DFT results

PBEsol + non-self-consistent spin-orbit coupling on rescaled r²SCAN geometries predicts that a free-standing 0.98 nm diameter [2-1-10] nanowire of Pd2Al3 in P-3m1 (20 atoms per repeat, as Al12Pd8) has a DOS at EF of 0.332 states/(eV atom).
RPBE on rescaled r²SCAN geometries predicts that a free-standing 0.84 nm thick (110) film of ZrSi2 in Cmcm (14 atomic layers, both faces Si-terminated and cut 0.37 Å above the next Si layer) has a DOS at EF of 0.399 states/(eV atom).
PBEsol + non-self-consistent spin-orbit coupling on rescaled r²SCAN geometries predicts that a freestanding [100]-oriented nanowire, 1.15 nm in diameter, of OsSi in Pm-3m (modeled as a periodic Os12Si12 cell of 24 atoms) (remark: run without spin, though it may be magnetic) has a DOS at EF of 0.637 states/(eV atom).
r²SCAN on PBEsol geometries gives S randomly substituted for Ir in Ir in Fm-3m (defect-to-lattice-site ratio 2.9:100) (remark: not fully relaxed) a DOS at EF of 0.85 states/(eV atom).
LDA on PBEsol geometries gives randomly placed interstitial F atoms in Al3Sc in Pm-3m (12.0 per 100 lattice sites) (remark: the interstitials may not be on their most stable site; not fully relaxed) a DOS at EF of 0.37 states/(eV atom).
RPBE on rescaled r²SCAN geometries gives a free-standing (001) slab, 2.93 nm thick, of TaAs in I4_1md (20 atomic planes, top and bottom surfaces differ, upper one terminated by Ta) a DOS at EF of 0.277 states/(eV atom).
PBEsol + non-self-consistent spin-orbit coupling on rescaled r²SCAN geometries predicts that a free-standing 1.18 nm thick (100) film of Mo3Al in Pm-3n (9 atomic layers, both faces Al/Mo-terminated) has a DOS at EF of 0.747 states/(eV atom).
DFT (PBEsol) predicts that N randomly substituted for Cu in AlCu in C2/m (defect-to-lattice-site ratio 6.0:100, corresponding to 12% of the copper positions) (remark: the lattice partly rebuilt itself on relaxing) has a DOS at EF of 0.25 states/(eV atom).
PBEsol + non-self-consistent spin-orbit coupling on rescaled r²SCAN geometries predicts that a free-standing (112) slab, 1.13 nm thick, of NbAs in I4_1md (asymmetric slab of 10 atomic layers, ordered N adlayer (3.2 atoms/nm²) on the Nb-terminated top surface) (remark: functionals differ widely on its moments) has a N(EF) per atom of the conductor of 0.511 states/(eV atom).
r2SCAN meta-GGA gives a freestanding [110]-oriented nanowire, 0.46 nm in diameter, of Al2Pt in Fm-3m (modeled as a periodic Al3Pt cell of 4 atoms) (remark: another spin state competes) a DOS at EF of 0.830 states/(eV atom).
DFT (PBEsol) gives Ta randomly substituted for Ti in TiSi2 in Fddd (defect-to-lattice-site ratio 6.2:100, corresponding to 19% of the titanium positions) a DOS at EF of 0.29 states/(eV atom).
r²SCAN on PBEsol geometries gives amorphous Ta72C18N10 (melt-quenched) (remark: a learned potential made the glass) a density of states at the Fermi energy N(EF) of 0.48 states/(eV atom).
r²SCAN on PBEsol geometries predicts that Ga randomly substituted for Ta in Ta in Im-3m (defect-to-lattice-site ratio 3.0:100) has a DOS at EF of 1.1 states/(eV atom).
DFT (PBEsol) predicts that randomly distributed N interstitials in CoSi in P2_13 (c = 6.2/100 per lattice site, FM starting guess) has a DOS at EF of 0.33 states/(eV atom).
r²SCAN on PBEsol geometries gives amorphous-phase Mo48Si12O40 (melt-and-quench method) (remark: its elements have begun to separate, so it may depend on the cell's size; a learned potential made the glass) a density of states at the Fermi energy N(EF) of 0.35 states/(eV atom).
DFT (PBEsol) gives Ir randomly substituted for Al in Al in Fm-3m (defect-to-lattice-site ratio 12.0:100) a DOS at EF of 0.35 states/(eV atom).